Simulation summary

beta-Si<sub>3</sub>N<sub>4</sub> (0001) (clean surface), C atom (in C12H9Co2O6; bonded to O and Co; C-O 1.14 Å, C-Co 1.77 Å; one of 3 alike) of reacted dicobalt hexacarbonyl tert-butylacetylene (split into C12H9Co2O6 (on N and Si) and H (on N)), adsorbed at an areal density of 0.67/nm² by r2SCAN ΔSCF on r2SCAN+rVV10 geometries (remark: not checked against measurements; the surface is metastable, as it has a lower form; other products may be lower; less sure, as electrons probably drifted into a level that the hole pulls down) => core-level C 1s binding-energy shift (relative to C bonded to O and Co in gaseous CCTBA, a mean over 6 such atoms) -1.14 eV, final-state (screening) part of the C 1s shift (relative to C bonded to O and Co in gaseous CCTBA, a mean over 6 such atoms) -1.17 eV
(101) surface of α-cristobalite SiO<sub>2</sub> with a single-silanol density of 4.9 nm⁻², C atom (in C4H14N3Zr; bonded to 3 H and N; one of 4 alike) of the adsorbed product of the step O-Zr(NMe2)3* + NH3 → O-Zr(NH2)(NMe2)2* + HNMe2 (earlier: Zr(NMe2)4 binds at O-H and loses NMe2 as HNMe2), adsorbed at an areal density of 0.61/nm² by HSE06 ΔSCF on r2SCAN+rVV10 geometries (remark: not checked against measurements; the product may have lower forms) => core-level C 1s binding-energy shift (relative to C bonded to 3 H and N in gaseous Zr(NMe2)4, a mean over 8 such atoms) -0.13 eV
hydroxyl-covered monoclinic HfO<sub>2</sub>(-111) with OH densities of 2.3 nm⁻² (terminal) and 2.3 nm⁻² (bridging), C atom (bonded to 3 H and C; one of 6 alike) of intact adsorbed W(NtBu)2(NMe2)2, adsorbed at an areal density of 0.57/nm² by PBEsol ΔSCF on r2SCAN+rVV10 geometries (remark: not checked against measurements; at best metastable, as a reacted form is lower) => core-level C 1s binding-energy shift (relative to C bonded to 3 H and C in gaseous W(NtBu)2(NMe2)2) 0.08 eV
hydroxylated monoclinic ZrO2(-111), with 4.5 bridging OH per nm², C atom (in C12H29N3Ta; bonded to 2 H, N and C; one of 4 alike) of the adsorbed product of the step O-H* + Ta(NtBu)(NEt2)3 → O-Ta(NtBu)(NEt2)2* + HNEt2, coverage 0.75 per nm² by r2SCAN ΔSCF on r2SCAN+rVV10 geometries (remark: not checked against measurements; the product may have lower forms) => core-level C 1s binding-energy shift (relative to C bonded to 2 H, N and C in gaseous Ta(NtBu)(NEt2)3, a mean over 6 such atoms) -0.70 eV, initial-state part of the C 1s shift (relative to C bonded to 2 H, N and C in gaseous Ta(NtBu)(NEt2)3, a mean over 6 such atoms) 0.37 eV, final-state (screening) part of the C 1s shift (relative to C bonded to 2 H, N and C in gaseous Ta(NtBu)(NEt2)3, a mean over 6 such atoms) -1.07 eV
hydroxyl-terminated wurtzite ZnO(0001) with bridging OH at a surface density of 5.6 nm⁻², C atom (in C3H7O; bonded to H, O and 2 C) of reacted iPrOH (split into C3H7O (on Zn) and H (on O)), adsorbed at an areal density of 0.92/nm² by r2SCAN ΔSCF on r2SCAN+rVV10 geometries (remark: not checked against measurements; the slab has an unscreened polarization field; other products may be lower) => core-level C 1s binding-energy shift (relative to C bonded to H, O and 2 C in gaseous iPrOH) -2.65 eV, initial-state part of the C 1s shift (relative to C bonded to H, O and 2 C in gaseous iPrOH) -1.20 eV, final-state (screening) part of the C 1s shift (relative to C bonded to H, O and 2 C in gaseous iPrOH) -1.45 eV
alpha-Al<sub>2</sub>O<sub>3</sub> (R-3c), C–Y complex (C<sub>Al</sub>–Y<sub>Al</sub>), charge +1, atom: C with 3 O at 1.30 Å and 1 Y at 3.12 Å, part of the defect by r2SCAN ΔSCF (remark: such values missed their lab check; less sure, as charge may have moved towards the hole) => core-level C 1s binding-energy shift (relative to C on Al's site at charge +1) 0.05 eV, final-state (screening) part of the C 1s shift (relative to C on Al's site at charge +1) -0.01 eV
amorphous InGaZnO<sub>4</sub> with 6.9 OH groups/nm², C atom (in C6H16HfN2; bonded to 3 H and C; 2.7 Å above the adsorbate-free surface's top heavy atom) of the adsorbed product of the step O-H* + O-Hf(NEtMe)3* → (O)2Hf(NEtMe)2* + HNEtMe (earlier: Hf(NEtMe)4 binds at O-H and loses NEtMe as HNEtMe), adsorbed at an areal density of 0.86/nm² by PBEsol ΔSCF on r2SCAN+rVV10 geometries (remark: not checked against measurements; one small patch, and a learned potential made the glass; the surface is metastable, as it has a lower form; the product may have lower forms) => core-level C 1s binding-energy shift (relative to C bonded to 3 H and C in gaseous Hf(NEtMe)4) 0.15 eV
bare diamond(100), with symmetric dimers (2×1), C atom (bonded to 2 O and C, and to C of the surface) of intact adsorbed acetic acid, coverage 0.99 per nm² by PBEsol ΔSCF on r2SCAN+rVV10 geometries (remark: not checked against measurements; a lower magnetic state wasn't used; at best metastable, as a reacted form is lower) => core-level C 1s binding-energy shift (relative to C bonded to 2 O and C in gaseous AcOH) -2.14 eV